Computed values

1. α-cristobalite SiO2(101) with 4.9 single silanols per nm², reaction O-Zr(NEtMe)3* + H2O + H2O → O-Zr(NEtMe)2(OH)* + HNEtMe + H2O (co-reactant's ligand exchange; following O-H* + Zr(NEtMe)4 → O-Zr(NEtMe)3* + HNEtMe; the grafted Zr is bonded to one O and one OH of the surface), 1.63 nm² cell: HSE06-D3(BJ)//r2SCAN+rVV10 (remark: other bonds change too) theoretical thin-slab band gap with surface states for the activated complex 4.58 eV